Calculations on an O atom (bonded to 1 In and 2 Zn; to 3 In and 1 Zn without the defect; 1.33 Å from the defect) at interstitial H (charge -1; as a hydroxyl; nearest metals Zn at 2.2 Å, In at 2.4 Å, Zn at 2.5 Å, In at 2.6 Å and Zn at 2.6 Å) in amorphous oxide of In and Zn in the atomic ratio 1:3 with HSE06 on r2SCAN geometries (remark: such values missed their lab check; a learned potential made the glass; it may ionize in a larger cell; metals trap two of the electrons, and in HSE06 such forms are almost never as stable as charge +1; includes a lasting rearrangement of the glass; the sign means little, as η is near 1) yield a quadrupole coupling C_Q of ¹⁷O of 2.65 MHz.

With HSE06 on r2SCAN geometries, we obtain for an O atom (bonded to 1 In, 1 Ga and 1 Zn; to 2 In, 1 Ga and 1 Zn without the defect; 3.47 Å from the defect) at an O vacancy holding two H (charge 0; as two H on metals; the missing O was bonded to 3 In and 1 Ga; nearest metals Ga at 1.9 Å, In at 2.3 Å, In at 2.4 Å, In at 2.8 Å and In at 3.6 Å) in low-density a-InGaZnO4 model with ρ = 5.53 g·cm⁻³ (remark: such values missed their lab check; a learned potential made the glass; includes a lasting rearrangement of the glass) a quadrupole coupling C_Q of ¹⁷O of 3.70 MHz.